When AlMe2Cl adsorbed on amorphous SiO2 with 4.1 F per nm² (non-dissociative adsorption, θ = 0.69 nm⁻²) is calculated with rev-vdW-DF2//r²SCAN+rVV10 (remark: not checked against measurements; one small patch, and a learned potential made the glass; counts from the monomer, though the vapour can be largely dimers; the surface is metastable, as it has a lower form; at best metastable, as a reacted form is lower in r2SCAN+rVV10), the binding energy to the surface (negative if bound) is -0.55 eV.

When butanal adsorbed on bare Mo(110) (non-dissociative adsorption, θ = 0.89 nm⁻²) is calculated with rev-vdW-DF2 (remark: the same calculation in r2SCAN+rVV10 missed its lab check), the binding energy to the surface (negative if bound) is -2.31 eV.

We ran vdW-DF2 on butanal adsorbed on bare Co(0001) (non-dissociative adsorption, θ = 1.19 nm⁻²) (remark: the same calculation in r2SCAN+rVV10 missed its lab check) and found that its binding energy to the surface (negative if bound) is -0.47 eV.

We ran r²SCAN+rVV10//rev-vdW-DF2 on cyclo[CH2CH2CH2CH2CHCH] adsorbed on the Si-terminated (112) surface of tetragonal WSi2 (remark: the same calculation in rev-vdW-DF2 missed its lab check) and found that its ΔE_ads (negative for stable adsorption) is -1.56 eV and its E_f (vs. CH4(g), H2(g)) is 4.36 eV.

When SiCl3N(C(CH3)(NCH3))(CH3) adsorbed on Si-terminated CoSi2(111) is calculated with r²SCAN+rVV10//rev-vdW-DF2 (remark: the same calculation in rev-vdW-DF2 missed its lab check; a lower, chelated state may have been missed), the ΔE_ads (negative for stable adsorption) is -0.84 eV and the formation energy relative to CH4(g), NH3(g), SiH4(g), HCl(g) and H2(g) is 1.09 eV.

We ran RPBE-D3//r²SCAN+rVV10 on SiH3(NMe2) adsorbed on diamond(100)-(2×1), with one H on each dimer atom (non-dissociative adsorption, θ = 0.99 nm⁻²) (remark: not checked against measurements) and found that its binding energy to the surface (negative if bound) is -0.38 eV.

When SiCl3F on the mixed nickel/silicon-terminated NiSi (111) surface is calculated with RPBE//rev-vdW-DF2 (remark: the same calculation in rev-vdW-DF2 missed its lab check), the ΔE_ads (negative for stable adsorption) is 0.22 eV and the reaction energy of formation from gaseous HF, SiH4, HCl and H2 is -2.99 eV.

When Al(OEt)3 adsorbed on hydroxylated α-Al2O3(0001), with 15.3 bridging OH per nm² (non-dissociative adsorption, θ = 0.73 nm⁻²) is calculated with HSE06-D3//r²SCAN+rVV10 (remark: not checked against measurements; counts from the monomer, though the vapour can be largely dimers), the binding energy to the surface (negative if bound) is -3.00 eV.

When C2H4 on clean monoclinic HfO2(-111) (non-dissociative adsorption, θ = 0.76 nm⁻²) is calculated with HSE06-D3//r²SCAN+rVV10, the binding energy to the surface (negative if bound) is -0.68 eV.

We ran RPBE//rev-vdW-DF2 on C2H6 adsorbed on Si-terminated TiSi(210) (axes b < c < a) (remark: the same calculation in rev-vdW-DF2 missed its lab check) and found that its ΔE_ads (negative for stable adsorption) is 0.12 eV and its E_f (vs. CH4(g), H2(g)) is 0.95 eV.

We ran r²SCAN+rVV10 in VASP on GeH4 adsorbed on bare MgO(100) (coverage 0.71 per nm², intact) (remark: not checked against measurements) and found that its binding energy to the surface (negative if bound) is -0.31 eV.

We ran rev-vdW-DF2//r²SCAN+rVV10 on N2O adsorbed on a free monolayer of MoS2, with one top S in 16 missing (coverage 0.72 per nm², intact) (remark: not checked against measurements; at best metastable, as a reacted form is lower in r2SCAN+rVV10) and found that its binding energy to the surface (negative if bound) is -1.84 eV.